Computed values

[GLLB-SC] Br1 I1 S2 Sc2 [#25] (remark: doubtful): CBM effective mass = 0.85 m0